Calculated properties

| Crystal | Functional | Remark | Effective work function [eV] |
|---|---|---|---|
| V₃Ta/a-Al₂O₃ stack | r²SCAN | a learned potential made the glass; this method failed a lab check: effective work function on HfO₂ | 3.79 |
| CaY/a-HfO₂ stack | r²SCAN | a learned potential made the glass; this method failed a lab check: effective work function on HfO₂ | 3.27 |
| LaRh/a-HfO₂ stack | r²SCAN | a learned potential made the glass; this method failed a lab check: effective work function on HfO₂ | 3.43 |